First-principles data

Within r2SCAN, the EuZnSi(0001) surface (space group P6_3/mmc) (terminated by a half layer of Eu over ZnSi) is found to have a specific surface energy of 1.15 J/m^2. Within r2SCAN with HSE06 band edges, O_i in Ca2Zr3O8 (space group C2/m) is found to have a (+2/+1) level relative to the valence band maximum of 1.05 eV, a (+2/+1) level's depth below the conduction band minimum of 4.34 eV, a (+1/0) level relative to the valence band maximum of 1.13 eV, a (+1/0) level's depth below the conduction band minimum of 4.27 eV, a (0/−1) level relative to the valence band maximum of 2.82 eV and a (0/−1) level's depth below the conduction band minimum of 2.58 eV. Within r2SCAN, the ThIrAl(10-10) surface (space group P-62m) (terminated by Th over Ir) is found to have a perpendicular relaxation of the outermost thorium atoms away from the slab's central plane of -0.16 Å. Within r2SCAN+U, a (001) slab of W2O2(PO4)(P2O7) (space group P-1) (terminated by O over O and WO2, from the bulk band edges) is found to have a valence band maximum below the vacuum level of 7.76 eV. The interchange of one Ba atom and one Fe atom in BaFe4O7 (space group P6_3/m) (charge: 0) was studied in r2SCAN+U (remark: ends as another defect, in which an exchanged atom lies far from the site that it was given), where its formation energy of a pair of neighbouring anti-site defects equals 5.01 eV. Within r2SCAN, V_Pd^{0} in Mg6Ir2Pd (space group P-3m1) (palladium-rich environment) is found to have an unrelaxed defect formation energy of 1.49 eV and a variation of the total magnetic moment of 0.0 μ_B. A (001) slab of barium uranate (BaUO4) (space group Pbcm) (terminated by BaO over O, from the bulk band edges) was studied in HSE06, where its valence band maximum below the vacuum level equals 5.16 eV. Within r2SCAN with HSE06 band edges, F_Se in Ga2SiSe (space group I-42d) is found to have a (+1/−1) level relative to the valence band maximum of 0.98 eV and a (+1/−1) level's depth below the conduction band minimum of 0.78 eV. Within HSE06, F_Te in Nb3Sb2Te5 (space group I-43m) (12d site (0.25, 0.5, 0)) is found to have a (+1/0) level relative to the valence band maximum of 0.54 eV and a (+1/0) level's depth below the conduction band minimum of 0.71 eV. Within r2SCAN with HSE06 band edges, O_i in barium zirconate (BaZrO3) (space group R-3c) (at the chemical potential limit most favorable to the defect) (remark: further charges may be stable) is found to have a ΔHf (EF = E_VBM + Eg/2) of 2.08 eV. Within r2SCAN with HSE06 band edges, S_i in Lu5GaS9 (space group P-1) (remark: further charges may be stable) is found to have a (+2/0) level relative to the valence band maximum of 0.57 eV, a (+2/0) level's depth below the conduction band minimum of 2.19 eV, a (0/−2) level relative to the valence band maximum of 2.54 eV and a (0/−2) level's depth below the conduction band minimum of 0.22 eV. Within r2SCAN, the ScPdGa(101) surface (space group Pnma) (terminated by Pd over Sc2Ga) is found to have a specific surface energy of 1.31 J/m^2. V_O in gallium monoxide (GaO) (space group P4_12_12) (at the chemical potential limit most favorable to the defect) was studied in r2SCAN with HSE06 band edges, where its ΔEf(q = +2) with the Fermi energy at the VBM equals -1.69 eV, its ΔEf(q = +1) with the Fermi energy at the VBM equals -0.03 eV, its ΔEf(q = 0) with the Fermi energy at the VBM equals 1.14 eV, its ΔEf(q = -1) with the Fermi energy at the VBM equals 4.91 eV, its ΔEf(q = -2) with the Fermi energy at the VBM equals 9.04 eV and its ΔEf(q = -3) with the Fermi energy at the VBM equals 14.21 eV. the Fe2Co3Ge(01-12) surface (space group P-3m1) (terminated by Fe2Co3Ge over Fe2Co3Ge) was studied in r2SCAN, where its directionally averaged tensile surface stress equals 3.1 N/m. Within PBE0, the Ge_Si-Mg_Si associate in beta-silicon nitride (remark: Ge_Si–Mg_Si(-2) is lower with its parts further apart; Ge_Si–Mg_Si(-4) has rearranged away from the named sites; some electrons of Ge_Si–Mg_Si(-4) may be the host's own; Ge_Si–Mg_Si(-4) may not be converged) is found to have a (−2/−4) level relative to the valence band maximum of 5.74 eV. Within r2SCAN, the Sn6SiO8(10-10) surface (space group P6_3mc) (terminated by Sn over O) is found to have an ESS − EV (filled surface states) of 0.27 eV and a directionally averaged tensile surface stress of -0.8 N/m. Within r2SCAN with HSE06 band edges, O on P's site in skutterudite IrP3 (space group Im-3) (in the growth that favours it most) is found to have a ΔHf (EF = E_VBM + Eg/2) of 2.15 eV. Within r2SCAN with HSE06 band edges, N_O in yttrium metaborate (YB3O6) (space group Ibam) (16k position, fractional coordinates 0.15, 0.4, 0.15, growth optimized for forming this defect) is found to have a ΔHf (EF = E_VBM + Eg/2) of 1.81 eV. Within HSE06, Li_Sr in Sr4Nb2O9 (space group P6_3/m) (crystallographic site 4f, x/a = 1/3, y/b = 2/3, z/c = 0.14) is found to have a (+1/−1) level relative to the valence band maximum of 1.27 eV and a (+1/−1) level's depth below the conduction band minimum of 4.15 eV. Within r2SCAN+rVV10, Sr6RhPd (space group Amm2) is found to have a Sr–Rh nearest-neighbor distance of 2.99 Å and a Sr–Pd nearest-neighbor distance of 3.07 Å. the distorted infinite-layer CaFeO2(001) surface (terminated by Ca over 2 O, from the bulk band edges) was studied in r2SCAN+U, where its valence band maximum below the vacuum level equals 2.40 eV. CrO(PO4) (space group P4/n) was studied in r2SCAN+U+rVV10, where its energy above the convex hull equals 37 meV atom⁻¹ and its ρ equals 3.55 g/cm^3. the CaSc4Pd5(001) surface (space group P4/mmm) (terminated by a half layer of Ca over Pd) was studied in r2SCAN, where its directionally averaged tensile surface stress equals 1.5 N/m. The Al_Hf-Lu_Hf associate in monoclinic hafnium oxide was studied in PBE0 (remark: the host may rearrange around Al_Hf–Lu_Hf(0)), where its association energy for Al_Hf^{0} + Lu_Hf^{0} ⇌ (Al_Hf–Lu_Hf)^{0} (energy released on pairing) equals 1.24 eV.